Calculated properties

Cu2Ga3Al3 (space group P-4m2)
functional: DFT (PBE)
density of states within about 0.2 eV of the Fermi level: 0.350 states/eV per atom

2H-stannic sulfide (space group P$\bar{3}$m1, no. 164), (0001) in-plane biaxial strain of -0.5%
functional: MACE-MPA-0+D3(BJ) (machine-learned potential)
energy relative to the unstrained cell: 0.631 meV/atom
mean in-plane stress, positive in tension: -0.925 GPa

GeSi$_{7}$ (space group R3m, no. 160), (0001) in-plane biaxial strain of -1.6%
functional: DFT (PBEsol)
remark: doubtful: the gap is so narrow that the bands may be inverted
hole mass (harmonic mean over directions): 0.206 m_e

AgAsSe2 (space group R-3m), at 1 GPa
functional: DFT (PBE)
density of states within about 0.2 eV of the Fermi level: 0.108 states/eV per atom

Pd$_{2}$BaP$_{2}$ (space group P4/mmm, no. 123), at 0.5 GPa
functional: DFT (PBE)
remark: without LO-TO splitting
highest zone-center phonon frequency: 327 cm⁻¹

SnCdLi$_{2}$S$_{4}$ (space group I$\bar{4}$2m, no. 121)
functional: DFT (PBEsol)
hole mass (harmonic mean over directions): 0.557 m_e

Al$_{3}$PAsSb (space group P3m1, no. 156), [11$\bar{2}$0] axis strained uniaxially by -2%
functional: GW (G₀W₀@PBE)
theoretical band gap: 0.8 eV

Sn$_{2}$LaNaO$_{6}$ (space group I$\bar{4}$2m, no. 121)
functional: DFT (r2SCAN)
mean electron effective mass: 0.33 electron masses